{"compound": "CoNi3", "space_group": "#194", "system": "(0001) surface, 4.0 Å film", "method": "PBEsol", "⟨d_NN⟩ [Å]": 2.378, "slab thickness d between the centres of the outermost atoms [Å]": 1.957, "smallest interatomic separation [Å]": 2.378}
{"compound": "TiO2-II", "system": "(001) surface, 4.9 Å film", "method": "PBE", "E_vac − E_CBM [eV]": 4.49, "measured": "TiO2 (rutile, P42/mnm): electron affinity 4 eV (single crystal, derived from Au barrier height, assuming effective mass 9 m0, Au Schottky barrier)"}
{"compound": "t-ZrO2", "system": "(100) surface, 3.6 Å film", "method": "HSE06@PBE", "computed energy band gap [eV]": 5.39, "measured": "bulk ZrO2 (tetragonal, P42/nmc): band gap 5.8 eV"}
{"compound": "Pb2ZrTiO6", "space_group": "#38", "method": "SevenNet-0 (machine-learned potential)", "E_f [eV atom⁻¹]": -2.40}
{"compound": "CdZn5S4Se2", "space_group": "#156", "system": "neutral antisite cadmium on the sulfur sublattice (site 4 of 4), 36-atom cell", "method": "PBE", "computed largest eigenvalue gap in the neighborhood of the Fermi level [eV]": 1.409, "computed gap between the highest occupied and lowest unoccupied levels [eV]": 0.000}
{"compound": "AgCuAs2S2", "space_group": "#31", "method": "PBE", "volume per atom [Å³/atom]": 21.9}
{"compound": "BaAg2S2", "space_group": "#164", "system": "(11-20) surface, 4.3 Å film", "method": "PBE0@PBE", "E_vac − E_CBM [eV]": 1.96}
{"compound": "AlBP2", "space_group": "Cm", "system": "(010) surface, 6.6 Å film", "method": "PBE", "E_vac − E_CBM [eV]": 4.23}